Simulation summary

r2SCAN+rVV10 run on TlAgCdTe₂ (space group I4̄m2, #119) finished: density = 7.62 g/cm³, energy above competing phases = 40 meV/atom, cohesive energy = 2.67 eV/atom
DFT (r2SCAN) run on FePdP (space group Pnma, #62) finished: density = 8.50 g/cm³, energy above competing phases = 61 meV/atom, cohesive energy = 4.42 eV/atom, states at Fermi level = 0.34 per eV per atom
r2SCAN+rVV10 run on Li₃ScBi₂ (space group I4̄2d, #122) finished: density = 5.26 g/cm³, energy above competing phases = 50 meV/atom, cohesive energy = 3.01 eV/atom
DFT (r2SCAN) run on NbCrB₄ (space group P6/mmm, #191) finished: density = 6.04 g/cm³, energy above competing phases = -11 meV/atom, cohesive energy = 6.36 eV/atom, states at Fermi level = 0.25 per eV per atom
DFT (PBE) run on Ba₂MgMoO₆ (space group Fm3̄m, #225) finished: density = 6.01 g/cm³, energy above competing phases = -42 meV/atom, cohesive energy = 5.66 eV/atom
r2SCAN+rVV10 run on CdPoO3 (space group Cc) finished: density = 8.30 g/cm³, cohesive energy = 3.67 eV/atom
DFT (r2SCAN) run on Zr4N3 (space group R-3m) finished: density = 6.96 g/cm³, cohesive energy = 7.00 eV/atom, states at Fermi level = 0.60 per eV per atom
DFT (r2SCAN) run on LuAcWO₆ (space group P6̄c2, #188) finished: density = 8.27 g/cm³, cohesive energy = 6.87 eV/atom